* LaGe3 in Pm-3m: MACE-MPA-0 (machine-learned potential) lowest optical phonon at the zone centre (negative if imaginary) -66.47 cm⁻¹
* MoSTe in R3m: PET-OMAD-S+D3(BJ) (machine-learned potential) lowest optical phonon at the zone centre (negative if imaginary) 170.6 cm⁻¹
* TaVSe5 in I4mm: PET-MAD-S 1.6 (machine-learned potential) lowest optical phonon at the zone centre (negative if imaginary) -49.14 cm⁻¹
* tantalum(IV) sulfide, free-standing 2D crystal: PBEsol lowest optical phonon at the zone centre (negative if imaginary) 225.2 cm⁻¹